AlHSe (Pnnm, no. 58) / r²SCAN+rVV10 / calculated E_g (direct): 3.63 eV
RbCO3 (C2/c) / HSE06 / calculated E_g (direct): 6.82 eV / calculated energy gap including spin-orbit interaction: 6.80 eV